Simulation summary

| compound | space group | method | average vibrational frequency of the gadolinium atoms [cm⁻¹] | average vibrational frequency of the lutetium atoms [cm⁻¹] | average vibrational frequency of the oxygen atoms [cm⁻¹] |
|---|---|---|---|---|---|
| Gd5Lu3O12 | I212121 | r²SCAN | 148 | 134 | 398 |